Computed values

formula, case, theory, remark, ¹⁷O quadrupole coupling C_Q (eQV_zz/h) [MHz], EFG asymmetry parameter η
InGaZnO4 with an amorphous structure, "O atom (bonded to 1 In and 2 Ga; 2.80 Å from the defect) at an O vacancy (charge 0; the missing O was bonded to 1 In, 1 Ga and 1 Zn; nearest metals Ga at 1.8 Å, In at 2.1 Å, Zn at 2.4 Å, Ga at 2.8 Å and Ga at 3.2 Å)", r2SCAN, such values missed their lab check; a learned potential made the glass; it may ionize in a larger cell, 5.93, 0.40